Calculated properties

Task: estimate the r²SCAN result for the S–vacancy complex in Al [Fm-3m] (relative to the vacancy-free host, S adjacent to 9 Al, H<sub>2</sub>S as S source and H<sub>2</sub> as by-product) (remark: not checked against measurements).
Answer: solution energy E<sub>sol</sub> excluding zero-point energy 1.02 eV and ZPE-corrected solution energy 0.91 eV

Q: What does r²SCAN+rVV10 give for the band of the symmetric C-H stretch of CH3 bonded to Si (3 modes per cell) at the reacting site before the step O-SiMe3* + ZnEt2 → O-ZnEt* + SiMe3Et (earlier: SiMe3(NMe2) binds at O-H and loses NMe2 as HNMe2) on Q³ α-cristobalite SiO<sub>2</sub>(101) surface (4.9 SiOH nm⁻²) (1.6 nm² supercell)?
A: The average length of the stretching bonds is 1.095 Å and the k<sub>∥</sub> (Cartesian, interatomic, along the bond) is 30.0 eV/Å².

Task: estimate the GGA-PBEsol result for the band of the Ge-H stretch of GeH bonded to three Ge (one mode per cell) at the reacting site after the step AsH3(g) → AsH2* + H* (at the two atoms of one dimer (bare Ge and bare Ge)) on clean Si(001)-2×1, with its top two layers of Ge (2.4 nm² supercell) (remark: the product may have lower forms).
Answer: average length of the stretching bonds 1.548 Å

Task: estimate the r²SCAN on HSE06 geometries result for a pair made of substitutional hafnium on the yttrium site and a native oxygen interstitial in cubic Y<sub>2</sub>O<sub>3</sub> [Ia-3] (charge 0, spin 1/2, on the Y site with 6 O at a mean 2.28 Å, about C1 symmetry, nucleus: O with 4 Y at 2.23 to 2.32 Å, 2.82 Å from the atom with the most spin) (remark: this charge is never the stable one).
Answer: ¹⁷O C<sub>Q</sub> -0.78 MHz and integrated spin magnetization in the atom's Voronoi volume 0.031 electrons

Task: estimate the HSE06 ΔSCF result for an O atom (bonded to 1 C at 1.52 Å and 2 Si at 1.83 to 1.91 Å; 4.5 Å from the defect's centre; 1.0 Å into the amorphous SiO2 from the interface) at an O vacancy (charge +2; 0.3 Å into the amorphous SiO2 from the interface) in a stack of SiO<sub>2</sub>/4H-SiC(1-100) stack (remark: atoms' shifts narrowly missed their lab check; one small model of the interface).
Answer: ΔE<sub>B</sub>(O 1s) referenced to the average line position inside the a-SiO<sub>2</sub> layer without the defect 2.32 eV

Q: What does ωB97M-V/SMD//B3LYP-D4 with no outer waters give for the monocation [Ge(C<sub>2</sub>H<sub>4</sub>O<sub>2</sub>)(OH)(H<sub>2</sub>O)]⁺ in water solution (distorted trigonal pyramidal, singlet, ligand bound by 1 carboxyl O, protonated at carboxyl O; ligand, in any protonation state: acetate)?
A: The Wiberg bond order of the Ge–O(carboxyl) bond is 0.47, the Ge-OH bond order (Wiberg) is 0.74 and the Wiberg bond order between Ge and coordinated water is 0.44.

Task: estimate the optB88-vdW//rev-vdW-DF2 result for the reaction IrCl(CO)<sub>3</sub>* → Ir(CO)<sub>3</sub>* + Cl* on Si-terminated IrSi(011) (axes b < a < c) precovered with 10.2 H per nm² (1.57 nm² surface supercell) (remark: the same calculation in rev-vdW-DF2 missed its lab check on clean surfaces' barriers; the layer rearranges into a higher form than its reference, and a lower one may exist; any barrier to entering the layer is left out).
Answer: transition-state energy relative to the gas-phase reactant -1.30 eV

Q: What does r²SCAN+rVV10 give for HfO<sub>2</sub>:(Al,Mo) in the polar Pca2₁ phase, on 12.5% and 6.25% of cation sites respectively (unstressed, disorder represented by a single Hf<sub>26</sub>Al<sub>4</sub>Mo<sub>2</sub>O<sub>64</sub> quasirandom cell)?
A: The volume per cation site is 32.74 Å³ and the average polar anion displacement relative to the fluorite structure is 0.192 Å.

Task: estimate the transition-state theory on PBEsol result for a single W adatom on Pt(111) covered by one pseudomorphic Ru layer (remark: not checked against measurements; the adatom is metastable, as it's lower once it enters or rearranges the surface; the added element's arrangement is assumed; the prefactor is assumed, and may be tenfold off).
Answer: per-path rate constant for adatom exchange with a surface atom at 25 °C 0.060 s⁻¹, per-path rate constant for adatom exchange with a surface atom at 100 °C 49 s⁻¹, per-path rate constant for adatom exchange with a surface atom at 250 °C 110000 s⁻¹ and per-path rate constant for adatom exchange with a surface atom at 400 °C 8.7e+06 s⁻¹

Q: What does HSE06 give for a regular Si-N bond near the interface of Si4O5N2 on Si(001) (0.9 Å into the Si from interface 1, total charge 0, reaction: Si-N + H2O → Si-OH + H-N) (remark: one path at one site in one model; the bonds that change differ from those named; not checked against measurements)?
A: The E<sub>a</sub> (forward) is 3.86 eV, the reverse reaction barrier is 2.37 eV and the reaction energy is 1.49 eV.

Q: What does PBEsol on HSE06 geometries give for a pair made of substitutional aluminum on the silicon site and substitutional fluorine on the oxygen site in zircon-type ZrSiO<sub>4</sub> (charge -1, spin 1/2, about Cs symmetry, nucleus: Al with 3 O at 1.70 to 1.71 Å and 1 F at 1.74 Å, part of the defect, 3.86 Å from the atom with the most spin) (remark: the sign means little, as η is near 1)?
A: The quadrupole coupling constant C<sub>Q</sub>(²⁷Al) is 14.5 MHz.

Q: What does rev-vdW-DF2 give for HCHO(ads) on RuAl(110) with Al/Ru termination (remark: this method missed its lab check on binding energies)?
A: The ΔG<sub>ads</sub> (harmonic approximation, 200 °C, 10 Pa) is -0.46 eV, the ΔG<sub>ads</sub> (harmonic approximation, 300 °C, 10 Pa) is -0.19 eV and the ΔG<sub>ads</sub> (harmonic approximation, 400 °C, 10 Pa) is 0.07 eV.

Q: What does r²SCAN+rVV10 give for the band of the Mo-O stretch of O bonded to Mo and two Ti (mixed with the symmetric Mo-O stretch of O bonded to Mo and Ti; one mode per cell) at the reacting site after the step MoO2Cl* → MoO2* + Cl* (earlier: MoO2Cl2 dissociates at its bond to Cl) on bare anatase TiO2(101) (1.2 nm² cell) (remark: such values missed their lab check in r2SCAN+rVV10; the product may have lower forms; less sure, as it couples to atoms that were held)?
A: The harmonic vibrational frequency is 710 cm-1.

Task: estimate the r²SCAN on HSE06 geometries result for substitutional yttrium on the zirconium site in HfZrO<sub>4</sub> [Pc] (polar orthorhombic phase, Hf and Zr in alternate (001) planes, charge 0, spin 1/2, about C1 symmetry, nucleus: Hf with 7 O at 2.03 to 2.28 Å, 4.53 Å from the atom with the most spin) (remark: a lower, rearranged state exists; the isotropic part lacks core polarization).
Answer: isotropic hyperfine coupling constant of ¹⁷⁷Hf 0.43 MHz and ¹⁷⁷Hf anisotropic hyperfine parameter b (A∥ = a + 2b) 1.94 MHz

Task: estimate the GGA-PBEsol result for the band of the N-H stretch of hydrogen-bonded NH bonded to two Si (the higher in wavenumber of 2 such; one mode per cell) at the reacting site before the step N-H* + N-Hf(NH2)3* → (N)2Hf(NH2)2* + NH3 (earlier: HfCl4 binds at N-H and loses Cl as HCl, then NH3 replaces the grafted group's Cl with NH2, releasing HCl (three times)) on β-Si3N4(0001) with 6.0 NH2 and 6.0 NH per nm² (1.5 nm² cell) (remark: not checked against measurements).
Answer: IR intensity per cell with the field normal to the surface 120 km/mol

Task: estimate the HSE06 on r²SCAN+rVV10 geometries result for a bilayer of GaSe-type In2SSe (S-In-In-Se from the bottom) in AbbA BccB stacking (sites lettered from the bottom, anions in capitals) (remark: not checked against measurements).
Answer: computed E<sub>gap</sub> 2.0 eV

Q: What does rev-vdW-DF2 give for subsurface interstitial N under the Si/Ti-terminated Ti5Si3(0001) surface (2.1 N atoms/nm², most stable site up to 2.15 Å deep)?
A: The largest shift in a host atom's position is 0.15 Å and the strain energy in the host matrix is 0.20 eV.

Q: What does r²SCAN with HSE06 band edges give for substitutional gold on the barium site in rhombohedral BaTiO<sub>3</sub> (remark: the carriers may be the host's own; a charge may not be stable; this method missed its lab check)?
A: The most positive thermodynamically stable charge state is 3 e.

Task: estimate the r²SCAN result for substitutional beryllium on the gallium site in CuAu-type InGaAs<sub>2</sub> (In and Ga alternating plane by plane along (001) (real alloy close to random), in the -1 charge state, D2d).
Answer: mean Be–As distance over 4 neighbors of the defect Be atom in a 64-site cell with one k-point 2.328 Å and total spin moment m<sub>spin</sub> 0 μ_B

Q: What does r²SCAN+rVV10//rev-vdW-DF2 give for the reaction AlClI2* → AlClI* + I* on Al-terminated D023-ZrAl3(110) (remark: this method puts whole depositions too far uphill)?
A: The energy change of the surface reaction, each species adsorbed on its own is -0.14 eV.

Task: estimate the rev-vdW-DF2//r²SCAN+rVV10 result for a rearranged model of OH-containing a-Al<sub>2</sub>O<sub>3</sub> with HCl adsorbed at an areal density of 0.9 nm⁻² (surface unit cell of 1.11 nm²) (remark: a rebuilt layer, which a real surface needn't reach; one patch of a glass that a learned potential made).
Answer: ΔE<sub>vac</sub> vs. the unmodified surface (referenced to the potential deep in the slab) 0.16 eV

Task: estimate the HSE06-D3(BJ)//r²SCAN+rVV10 result for the reaction GaCl(g) → GaCl* (adsorption of a growth species) on pristine GaP(110) (1.25 nm² surface cell) (remark: not checked against measurements).
Answer: adsorption energy, negative values indicate binding -1.63 eV

Task: estimate the r²SCAN ΔSCF result for Te on O's site in monoclinic HfO2 [P21/c] (charge +2, on the O site with 3 Hf at 2.04 to 2.14 Å, atom: Te with 3 O at 2.17 to 2.78 Å and 8 Hf at 2.60 to 3.47 Å, part of the defect) (remark: such values missed their lab check, which had only other elements).
Answer: Te 3d XPS chemical shift vs. Te on the O site (q = 0) 2.50 eV, initial-state component of the Te 3d XPS chemical shift, referenced to tellurium substituting for oxygen in the 0 charge state 2.48 eV and Te 3d XPS shift due to final-state effects (referenced to tellurium substituting for oxygen in the 0 charge state) 0.02 eV

Q: What does r²SCAN give for an O atom (bonded to 2 In and 1 Ga; 3.00 Å from the defect) at an O vacancy (charge +2; the missing O was bonded to 2 In and 1 Ga; nearest metals Ga at 2.4 Å, In at 2.4 Å, In at 2.4 Å, Zn at 3.0 Å and In at 3.6 Å) in amorphous oxide with a metal composition of In:Ga:Zn = 1:2:1 (remark: not checked against measurements; a learned potential made the glass; without the cell's charged background, about 0.2 eV higher per unit of positive charge; with the core hole its sign may differ)?
A: The initial-state contribution to the O 1s binding energy shift from the average over O atoms in the defect-free film is 0.11 eV and the initial-state ΔBE(O 1s) vs. the same atom without the defect is 0.41 eV.